{"compound": "rock-salt zirconium mononitride", "space_group": "Fm3̄m, cubic", "system": "Nb–vacancy pair moving on the Zr sublattice, path: the lowest for long-range travel", "method": "RPBE", "remark": "a rival form or path lies close; not checked against measurements", "lowest principal value of the saddle's elastic dipole less the ground state's orientation average (positive if it expands the crystal) [eV]": 4.3, "middle principal value of the saddle's elastic dipole less the ground state's orientation average (positive if it expands the crystal) [eV]": 9.0, "highest principal value of the saddle's elastic dipole less the ground state's orientation average (positive if it expands the crystal) [eV]": 25.2}
{"compound": "C-type yttrium(III) oxide", "system": "migration of the Ag interstitial, path: the lowest for long-range travel, charge +1", "method": "hybrid DFT (HSE06)", "remark": "a rival form or path lies close; not checked against measurements", "lowest principal value of the saddle's elastic dipole less the ground state's orientation average (positive if it expands the crystal) [eV]": -6.8, "middle principal value of the saddle's elastic dipole less the ground state's orientation average (positive if it expands the crystal) [eV]": 4.7, "highest principal value of the saddle's elastic dipole less the ground state's orientation average (positive if it expands the crystal) [eV]": 7.3}
{"compound": "wurtzite beryllia", "system": "migration of the Br interstitial, path: the lowest for long-range travel within one plane, charge +1", "method": "hybrid DFT (HSE06)", "remark": "a rival form or path lies close; not checked against measurements", "lowest principal value of the saddle's elastic dipole less the ground state's orientation average (positive if it expands the crystal) [eV]": -7.2, "middle principal value of the saddle's elastic dipole less the ground state's orientation average (positive if it expands the crystal) [eV]": -0.1, "highest principal value of the saddle's elastic dipole less the ground state's orientation average (positive if it expands the crystal) [eV]": 4.1}
{"compound": "C-type scandium(III) oxide", "system": "migration of the Sn interstitial, path: the lowest for long-range travel, charge +4", "method": "hybrid DFT (HSE06)", "remark": "a rival form or path lies close; not checked against measurements", "lowest principal value of the saddle's elastic dipole less the ground state's orientation average (positive if it expands the crystal) [eV]": 4.7, "middle principal value of the saddle's elastic dipole less the ground state's orientation average (positive if it expands the crystal) [eV]": 13.0, "highest principal value of the saddle's elastic dipole less the ground state's orientation average (positive if it expands the crystal) [eV]": 16.4}
{"compound": "hafnon (hafnium orthosilicate)", "system": "migration of the Sb interstitial, path: the lowest for long-range travel along one line, charge +3", "method": "hybrid DFT (HSE06)", "remark": "a rival form or path lies close; not checked against measurements", "lowest principal value of the saddle's elastic dipole less the ground state's orientation average (positive if it expands the crystal) [eV]": -6.7, "middle principal value of the saddle's elastic dipole less the ground state's orientation average (positive if it expands the crystal) [eV]": -5.5, "highest principal value of the saddle's elastic dipole less the ground state's orientation average (positive if it expands the crystal) [eV]": 0.8}
{"compound": "cubic indium(III) phosphide", "space_group": "F4̄3m, cubic", "system": "Zr–vacancy pair moving on the In sublattice, path: the lowest for long-range travel, charge -2", "method": "hybrid DFT (HSE06)", "remark": "the same calculation in r2SCAN missed its lab check", "lowest principal value of the saddle's elastic dipole less the ground state's orientation average (positive if it expands the crystal) [eV]": -3.9, "middle principal value of the saddle's elastic dipole less the ground state's orientation average (positive if it expands the crystal) [eV]": 0.4, "highest principal value of the saddle's elastic dipole less the ground state's orientation average (positive if it expands the crystal) [eV]": 4.0}
{"compound": "3C-silicon carbide", "system": "S–vacancy pair moving on the Si sublattice, path: the lowest for long-range travel, charge +1", "method": "DFT-PBEsol", "remark": "not checked against measurements", "lowest principal value of the saddle's elastic dipole less the ground state's orientation average (positive if it expands the crystal) [eV]": -7.3, "middle principal value of the saddle's elastic dipole less the ground state's orientation average (positive if it expands the crystal) [eV]": 11.8, "highest principal value of the saddle's elastic dipole less the ground state's orientation average (positive if it expands the crystal) [eV]": 24.9}
{"compound": "CaF2", "space_group": "Fm-3m", "system": "Pt migration by the interstitial mechanism, path: the lowest for long-range travel, charge 0", "method": "DFT-PBEsol", "remark": "a rival form or path lies close; not checked against measurements", "lowest principal value of the saddle's elastic dipole less the ground state's orientation average (positive if it expands the crystal) [eV]": -5.3, "middle principal value of the saddle's elastic dipole less the ground state's orientation average (positive if it expands the crystal) [eV]": 0.7, "highest principal value of the saddle's elastic dipole less the ground state's orientation average (positive if it expands the crystal) [eV]": 2.3}
{"compound": "rutile SnO2", "space_group": "P42/mnm", "system": "Au migration by the interstitial mechanism, path: the lowest for long-range travel along one line, charge +3", "method": "DFT-PBEsol", "remark": "not checked against measurements", "lowest principal value of the saddle's elastic dipole less the ground state's orientation average (positive if it expands the crystal) [eV]": -3.3, "middle principal value of the saddle's elastic dipole less the ground state's orientation average (positive if it expands the crystal) [eV]": 0.4, "highest principal value of the saddle's elastic dipole less the ground state's orientation average (positive if it expands the crystal) [eV]": 0.4}
{"compound": "zircon (ZrSiO₄)", "system": "migration of the N interstitial, path: the lowest for long-range travel, charge +3", "method": "DFT (r2SCAN)", "remark": "not checked against measurements", "lowest principal value of the saddle's elastic dipole less the ground state's orientation average (positive if it expands the crystal) [eV]": -2.3, "middle principal value of the saddle's elastic dipole less the ground state's orientation average (positive if it expands the crystal) [eV]": 5.2, "highest principal value of the saddle's elastic dipole less the ground state's orientation average (positive if it expands the crystal) [eV]": 7.8}
{"compound": "rutile germanium oxide", "space_group": "P4₂/mnm, tetragonal", "system": "Zr–vacancy pair moving on the Ge sublattice, path: the lowest for long-range travel along one line, charge -4", "method": "hybrid DFT (HSE06)", "remark": "a rival form or path lies close; not checked against measurements", "lowest principal value of the saddle's elastic dipole less the ground state's orientation average (positive if it expands the crystal) [eV]": -9.8, "middle principal value of the saddle's elastic dipole less the ground state's orientation average (positive if it expands the crystal) [eV]": -1.3, "highest principal value of the saddle's elastic dipole less the ground state's orientation average (positive if it expands the crystal) [eV]": 25.8}
{"compound": "3C-gallium(III) phosphide", "system": "Y–vacancy pair moving on the Ga sublattice, path: the lowest for long-range travel, charge -3", "method": "DFT (r2SCAN)", "remark": "not checked against measurements", "lowest principal value of the saddle's elastic dipole less the ground state's orientation average (positive if it expands the crystal) [eV]": -7.1, "middle principal value of the saddle's elastic dipole less the ground state's orientation average (positive if it expands the crystal) [eV]": 3.0, "highest principal value of the saddle's elastic dipole less the ground state's orientation average (positive if it expands the crystal) [eV]": 5.0}
{"compound": "α-aluminium oxide", "system": "migration of the Hf interstitial, path: the lowest for long-range travel along one line, charge +2", "method": "hybrid DFT (HSE06)", "remark": "not checked against measurements", "lowest principal value of the saddle's elastic dipole less the ground state's orientation average (positive if it expands the crystal) [eV]": -12.4, "middle principal value of the saddle's elastic dipole less the ground state's orientation average (positive if it expands the crystal) [eV]": 1.8, "highest principal value of the saddle's elastic dipole less the ground state's orientation average (positive if it expands the crystal) [eV]": 13.7}
{"compound": "cubic nickel (Ni)", "space_group": "Fm3̄m, cubic", "system": "Nb–vacancy pair moving on the Ni sublattice, path: the lowest for long-range travel", "method": "DFT-PBEsol", "remark": "the same calculation in RPBE missed its lab check", "lowest principal value of the saddle's elastic dipole less the ground state's orientation average (positive if it expands the crystal) [eV]": -2.2, "middle principal value of the saddle's elastic dipole less the ground state's orientation average (positive if it expands the crystal) [eV]": 1.3, "highest principal value of the saddle's elastic dipole less the ground state's orientation average (positive if it expands the crystal) [eV]": 9.1}
{"compound": "cubic boron arsenide", "system": "Si–vacancy pair moving on the B sublattice, path: the lowest for long-range travel, charge -2", "method": "DFT-PBEsol", "remark": "not checked against measurements", "lowest principal value of the saddle's elastic dipole less the ground state's orientation average (positive if it expands the crystal) [eV]": -4.0, "middle principal value of the saddle's elastic dipole less the ground state's orientation average (positive if it expands the crystal) [eV]": 1.0, "highest principal value of the saddle's elastic dipole less the ground state's orientation average (positive if it expands the crystal) [eV]": 8.7}
{"compound": "rock-salt titanium mononitride", "system": "vanadium–vacancy pair moving on the Ti sublattice, path: the lowest for long-range travel", "method": "DFT-PBEsol", "remark": "a rival form or path lies close; not checked against measurements", "lowest principal value of the saddle's elastic dipole less the ground state's orientation average (positive if it expands the crystal) [eV]": 4.2, "middle principal value of the saddle's elastic dipole less the ground state's orientation average (positive if it expands the crystal) [eV]": 5.8, "highest principal value of the saddle's elastic dipole less the ground state's orientation average (positive if it expands the crystal) [eV]": 26.1}
{"compound": "zinc-blende ZnS", "space_group": "F-43m", "system": "Ru migration by the interstitial mechanism, path: the lowest for long-range travel, charge 0", "method": "DFT (r2SCAN)", "remark": "not checked against measurements", "lowest principal value of the saddle's elastic dipole less the ground state's orientation average (positive if it expands the crystal) [eV]": -0.2, "middle principal value of the saddle's elastic dipole less the ground state's orientation average (positive if it expands the crystal) [eV]": 4.8, "highest principal value of the saddle's elastic dipole less the ground state's orientation average (positive if it expands the crystal) [eV]": 7.4}
{"compound": "zinc-blende AlAs", "space_group": "F-43m", "system": "Mn migration by the interstitial mechanism, path: the lowest for long-range travel, charge +2", "method": "DFT-PBEsol", "remark": "not checked against measurements", "lowest principal value of the saddle's elastic dipole less the ground state's orientation average (positive if it expands the crystal) [eV]": 0.9, "middle principal value of the saddle's elastic dipole less the ground state's orientation average (positive if it expands the crystal) [eV]": 2.4, "highest principal value of the saddle's elastic dipole less the ground state's orientation average (positive if it expands the crystal) [eV]": 2.4}
{"compound": "orthorhombic disilicon dinitride oxide (Si₂N₂O)", "space_group": "Cmc2₁, orthorhombic", "system": "migration of the Ag interstitial, path: the lowest for long-range travel along one line, charge +1", "method": "DFT (r2SCAN)", "remark": "not checked against measurements", "lowest principal value of the saddle's elastic dipole less the ground state's orientation average (positive if it expands the crystal) [eV]": 0.9, "middle principal value of the saddle's elastic dipole less the ground state's orientation average (positive if it expands the crystal) [eV]": 2.0, "highest principal value of the saddle's elastic dipole less the ground state's orientation average (positive if it expands the crystal) [eV]": 9.6}
{"compound": "CuAu-I ordered In₀.₅Ga₀.₅As", "system": "migration of the Br interstitial, an ordered alloy, path: the lowest for long-range travel within one plane, charge -1", "method": "DFT-PBEsol", "remark": "not checked against measurements", "lowest principal value of the saddle's elastic dipole less the ground state's orientation average (positive if it expands the crystal) [eV]": -2.6, "middle principal value of the saddle's elastic dipole less the ground state's orientation average (positive if it expands the crystal) [eV]": 0.9, "highest principal value of the saddle's elastic dipole less the ground state's orientation average (positive if it expands the crystal) [eV]": 11.3}
{"compound": "rock-salt TaC", "space_group": "Fm-3m", "system": "He migration by the interstitial mechanism, path: the lowest for long-range travel", "method": "RPBE", "remark": "not checked against measurements", "lowest principal value of the saddle's elastic dipole less the ground state's orientation average (positive if it expands the crystal) [eV]": -10.7, "middle principal value of the saddle's elastic dipole less the ground state's orientation average (positive if it expands the crystal) [eV]": 9.5, "highest principal value of the saddle's elastic dipole less the ground state's orientation average (positive if it expands the crystal) [eV]": 12.7}